{"compound": "wurtzite-type GaN with lutetium substituted on 33.3% of the cation sites", "system": "(0001) film, in-plane biaxial strain -1%, a single quasi-random Ga₃₂Lu₁₆N₄₈ configuration", "method": "r2SCAN", "remark": "not checked against measurements", "cell length a [Å]": 3.331, "c [Å]": 5.335}
{"compound": "wurtzite-type GaN with lithium substituted on 12.5% and phosphorus on 12.5% of the cation sites", "system": "cell and ions relaxed to zero stress, single Ga₃₆Li₆P₆N₄₈ SQS cell", "method": "HSE06", "remark": "not checked against measurements", "cell length a [Å]": 3.158, "c [Å]": 5.160}
{"compound": "anatase-type TiO₂ containing 2 interstitial H and 1 Ti-site Ba for every 16 formula units", "system": "minimum-energy configuration among those examined, symmetry C2, at zero applied stress, ideal anatase axes ordered a ≤ b", "method": "LDA", "remark": "not checked against measurements", "a-axis length [Å]": 3.719, "b-axis lattice constant [Å]": 3.719, "lattice constant c [Å]": 10.157, "cell volume per formula unit [Å^3]": 35.13, "max(abs(α − 90°), abs(β − 90°), abs(γ − 90°)) [degrees]": 0.1}
{"compound": "Ca/Hf co-doped zinc-blende GaN (8.33% Ca and 8.33% Hf, as fractions of cation sites)", "system": "cell and ions relaxed to zero stress, single Ga₄₀Ca₄Hf₄N₄₈ SQS cell", "method": "r2SCAN+rVV10", "remark": "not checked against measurements", "cell length a [Å]": 4.586}
{"compound": "rutile TiO2", "system": "(111) film at -1% biaxial strain, space group C2/m, the ideal rutile cell's axes a ≤ b", "method": "LDA", "remark": "not checked against measurements", "a-axis length [Å]": 4.518, "b-axis lattice constant [Å]": 4.518, "lattice constant c [Å]": 2.923, "cell volume per formula unit [Å^3]": 29.84, "max(abs(α − 90°), abs(β − 90°), abs(γ − 90°)) [degrees]": 0.7}
{"compound": "rock salt Al0.75Sc0.25N with Mg on 6.25% of the cation sites and compensating vacancies on 2.08% of the N sites", "system": "stress-free, one quasi-random Al33Sc12Mg3N47 cell", "method": "r2SCAN+rVV10", "remark": "not checked against measurements", "cell length a [Å]": 4.192}
{"compound": "defective SrTiO₃ in the perovskite structure with 1 O vacancy and 2 Ti-site In per 4 f.u.", "system": "minimum-energy configuration among those sampled, fully optimized, Cm symmetry, a ≤ b ≤ c in pseudocubic notation", "method": "LDA", "remark": "not checked against measurements", "a-axis length [Å]": 3.931, "b-axis lattice constant [Å]": 4.010, "lattice constant c [Å]": 4.017, "cell volume per formula unit [Å^3]": 63.30, "⟨B–X–B⟩ angle (B = octahedral cation, X = bridging anion) [degrees]": 157.8, "max(abs(α − 90°), abs(β − 90°), abs(γ − 90°)) [degrees]": 2.0}
{"compound": "zinc blende AlN doped with 33.3% Ga on the cation sites", "system": "cell and ions relaxed to zero stress, single Al₃₂Ga₁₆N₄₈ SQS cell", "method": "LDA", "cell length a [Å]": 4.380}